HSE06 predicts that V_O defect in the interface region of a-HfO2 on a-In3GaZn2O8 (mixed Hf/Zn coordination (2 Hf, 1 Zn), 2.0 Å inside a-HfO2 from interface 1) (remark: one site in one model; one charge is only metastable; the carrier is trapped on other atoms nearby; not converged with the cell's size; a lower structure may be missing; this method missed its lab check; includes rebonding) has a vertical level above valence band of amorphous In3GaZn2O8 (charge +1 to +2) of 1.40 eV, a relaxation energy after the vertical transition (charge +1 to +2) of 1.59 eV and a mass-weighted displacement ΔQ between the charge states (+2/+1) of 10.3 amu^½ Å.